Simulation summary

| Formula | Symmetry | System | Functional | Remark | Result |
|---|---|---|---|---|---|
| zinc blende SiGe | - | C<sub>i</sub> defect, an ordered alloy, charge -1, spin 1/2, about Cs symmetry, nucleus: Si with 1 C at 1.78 Å and 3 Ge at 2.37 to 2.49 Å, 3.07 Å from the atom with the most spin | DD-PBE0 on HSE06 geometries | - | Voronoi spin population of the atom 0.017 electrons |
| diamond cubic Si | Fd-3m | interstitial Ta, charge +2, spin 3/2, about Td symmetry, nucleus: Si with 4 Si at 2.35 to 2.36 Å, 5.96 Å from the atom with the most spin, mean of 12 alike | PBEsol on HSE06 geometries | sensitive to the k-mesh | Voronoi spin population of the atom 0.014 electrons |
| monoclinic hafnia | - | S<sub>O</sub> defect, charge +3, spin 1/2, on the O site with 3 Hf at a mean 2.08 Å, about C1 symmetry, nucleus: S with 2 O at 1.70 to 1.98 Å and 3 Hf at 2.49 to 2.84 Å, part of the defect and with the most spin | PBEsol on HSE06 geometries | this charge is never the stable one | Voronoi spin population of the atom 0.447 electrons |
| monoclinic HZO (HfZrO<sub>4</sub>) | Pc | C<sub>O</sub> defect, polar orthorhombic phase, Hf and Zr in alternate (001) planes, charge +1, spin 1/2, on the O site with 2 Hf and 2 Zr at a mean 2.19 Å, about C1 symmetry, nucleus: Hf with 6 O at 2.06 to 2.25 Å and 1 C at 2.36 Å, 2.36 Å from the atom with the most spin | r2SCAN on HSE06 geometries | this charge is never the stable one | Voronoi spin population of the atom 0.052 electrons |
| alpha-quartz silica | P3<sub>2</sub>21 | Pt<sub>i</sub> defect, charge +1, spin 1/2, about C2 symmetry, nucleus: Si with 4 O at 1.59 to 1.67 Å, 2.78 Å from the atom with the most spin, mean of 2 alike | PBEsol on HSE06 geometries | - | Voronoi spin population of the atom 0.000 electrons |
| 4H-silicon carbide | - | Ti<sub>Si</sub>-V<sub>Si</sub> associate, 4H polytype, charge -3, spin 1/2, on the hexagonal site of Si and the quasi-cubic site of Si, about C1 symmetry, nucleus: C with 4 Si at 1.88 to 1.91 Å, 2.91 Å from the atom with the most spin | r2SCAN on HSE06 geometries | - | Voronoi spin population of the atom 0.047 electrons |
| A-type lanthana | - | V<sub>O</sub>-V<sub>O</sub> associate, charge +1, spin 1/2, on the O site with 6 La at a mean 2.73 Å and the O site with 4 La at a mean 2.39 Å, about Cs symmetry, nucleus: La with 6 O at 2.33 to 2.76 Å, 3.75 Å from the atom with the most spin | DFT-HSE06 | - | Voronoi spin population of the atom -0.034 electrons; s contribution to the site's PAW-sphere spin magnetisation -0.002 electrons; site-projected net spin of p character (PAW sphere) -0.003 electrons; N<sub>d</sub>↑ − N<sub>d</sub>↓ in the atom's PAW sphere -0.008 electrons |
| β-silicon nitride | - | Fe<sub>Si</sub> defect, charge -1, spin 5/2, about Cs symmetry, nucleus: Si with 4 N at 1.68 to 1.75 Å, 3.01 Å from the atom with the most spin, mean of 3 alike | DD-PBE0 on HSE06 geometries | - | Voronoi spin population of the atom 0.015 electrons |
| cassiterite (tin dioxide) | - | Mg<sub>Sn</sub> defect, charge -1, spin 1/2, about Cs symmetry, nucleus: Sn with 6 O at 1.99 to 2.17 Å, 2.17 Å from the atom with the most spin | r2SCAN on HSE06 geometries | - | Voronoi spin population of the atom -0.007 electrons |
| zircon-type hafnium silicate | - | B<sub>Si</sub> defect, charge 0, spin 1/2, about Cs symmetry, nucleus: Hf with 8 O at 2.08 to 2.37 Å, 2.37 Å from the atom with the most spin | DFT-HSE06 | - | Voronoi spin population of the atom -0.009 electrons; site-projected net spin of p character (PAW sphere) -0.001 electrons; N<sub>d</sub>↑ − N<sub>d</sub>↓ in the atom's PAW sphere -0.008 electrons |
| sinoite (disilicon dinitride oxide) | - | Al<sub>Si</sub>-H<sub>i</sub> associate, charge +1, spin 1/2, about C1 symmetry, nucleus: Si with 1 O at 1.61 Å and 3 N at 1.70 to 1.77 Å, 1.77 Å from the atom with the most spin | DD-PBE0 on HSE06 geometries | - | Voronoi spin population of the atom -0.004 electrons |
| anatase titanium dioxide | - | Cu<sub>Ti</sub> defect, charge -2, spin 1/2, about C2v symmetry, nucleus: Ti with 6 O at 1.86 to 2.01 Å, 3.71 Å from the atom with the most spin, mean of 2 alike | r2SCAN on HSE06 geometries | - | Voronoi spin population of the atom 0.015 electrons |
| cubic gallium arsenide | - | V<sub>As</sub> defect, charge +2, spin 1/2, about C3v symmetry, nucleus: Ga with 4 As at 2.45 to 2.48 Å, 3.82 Å from the atom with the most spin, mean of 3 alike | r2SCAN on HSE06 geometries | this charge is never the stable one | Voronoi spin population of the atom 0.007 electrons |